{"compound": "GaN covered by amorphous La0.8Sc0.2O1.5", "method": "r2SCAN", "remark": "a learned potential made the glass", "density ρ of the insulating film [g/cm3]": 5.677, "high-frequency dielectric constant of the insulator": 4.173}
{"compound": "TiAl/AlGaAs2(001) interface", "method": "r2SCAN with HSE06 band edges", "remark": "this method failed a lab check: a barrier's change between two contacts on one III–V crystal; this method failed a lab check: a barrier's change between two nitrides or other such compounds on Si or Ge", "Schottky barrier height for electrons [eV]": 0.61, "Schottky barrier height for holes [eV]": 1.13}
{"compound": "TiN(001) film on In0.5Ga0.5As(001) substrate, W on the Ti site at the interface", "system": "1.44×10¹⁴/cm²", "method": "HSE06", "remark": "the Fermi level reaches a band edge; an idealized interface; the same calculation in r2SCAN failed its lab check on Si and Ge", "electron barrier height [eV]": -0.33, "p-type Schottky barrier height [eV]": 0.96}
{"compound": "GaSb(110) [F-43m] on top of InGaSb2(100) [P-4m2] [zincblende (110)]", "method": "r2SCAN+rVV10", "remark": "not checked against measurements", "VBO (film relative to the substrate) [eV]": -0.08, "CBO (film relative to the substrate) [eV]": 0.36}
{"compound": "InN(10-10) [P6_3mc] on top of MgF2(101) [P4_2/mnm]", "method": "r2SCAN+rVV10 with HSE06 band edges", "VBO (film relative to the substrate) [eV]": 4.40, "CBO (film relative to the substrate) [eV]": -4.55}
{"compound": "Al0.6875Ga0.3125As0.5Sb0.5/AlAs0.5625Sb0.4375 heterojunction, strained to InP (001)", "method": "HSE06+SOC", "CBO (second layer relative to the first layer) [eV]": -0.205, "VBO (first layer relative to the second layer) [eV]": 0.196, "theoretical E_g(first layer) [eV]": 1.562, "theoretical E_g(second layer) [eV]": 1.553}
{"compound": "CdSe(100) [F-43m] covered by NbPd3(001) [I4/mmm]", "method": "r2SCAN+rVV10 with HSE06 band edges", "remark": "this method failed a lab check: a barrier's change between two metals on one substrate", "Schottky barrier height for electrons [eV]": 0.42, "Schottky barrier height for holes [eV]": 0.97}
{"compound": "InSbS3(001) [Pnma] covered by TiSb2(110) [I4/mcm]", "method": "r2SCAN+rVV10 with HSE06 band edges", "remark": "this method failed a lab check: a barrier's change between two metals on one substrate", "Schottky barrier height for electrons [eV]": 0.57, "Schottky barrier height for holes [eV]": 1.58}
{"compound": "InP(110) [F-43m] on top of InGaAs2(100) [P-4m2] [zincblende (110)]", "method": "r2SCAN+rVV10 with HSE06 band edges", "remark": "not checked against measurements", "VBO (film relative to the substrate) [eV]": -0.53, "CBO (film relative to the substrate) [eV]": 0.29}
{"compound": "CuBSe2(103) [I-42d] deposited on FeP2(010) [Pnnm]", "method": "r2SCAN+rVV10", "separation work [J/m²]": 1.21, "shortest film–substrate distance [angstrom]": 1.93, "interface dipole potential step ΔV [eV]": 0.13}
{"compound": "α-cristobalite-type SiO2(101) covered by Ba(110)", "method": "r2SCAN+rVV10", "vertical distance across the interface [angstrom]": 2.09}
{"compound": "SrHg(100) [Pm-3m] deposited on HfSi(110) [Pnma]", "method": "r2SCAN+rVV10", "separation work [J/m²]": 1.80, "shortest film–substrate distance [angstrom]": 2.66, "work function difference (film minus the substrate) [eV]": -0.22}
{"compound": "Te(10-10) [P3_121] deposited on KCl(100) [Fm-3m]", "method": "r2SCAN+rVV10", "separation work [J/m²]": 0.21, "shortest film–substrate distance [angstrom]": 3.39, "interface dipole potential step ΔV [eV]": 0.47}
{"compound": "Si(111) [Fd-3m] deposited on Ba2ZnAs2(110) [Ibam]", "method": "r2SCAN+rVV10", "separation work [J/m²]": 1.18, "shortest film–substrate distance [angstrom]": 2.43, "interface dipole potential step ΔV [eV]": 2.70}
{"compound": "Cu2WS4(001) [I-42m] deposited on ThCl4(001) [I4_1/amd]", "method": "r2SCAN+rVV10", "separation work [J/m²]": 0.28, "shortest film–substrate distance [angstrom]": 3.12, "interface dipole potential step ΔV [eV]": -0.56}
{"compound": "F-43m ZnS(110) on I4/mmm Tb2O2Te(101)", "method": "r2SCAN+rVV10", "separation work [J/m²]": 0.71, "shortest film–substrate distance [angstrom]": 2.00, "interface dipole potential step ΔV [eV]": 2.14}